{"formula": "ordered In0.25Ga0.625Al0.125N", "sg": "Cm", "case": "biaxially strained by +1.5% in the (100) plane", "xc": "GGA-PBEsol", "me* [m_0]": 0.13}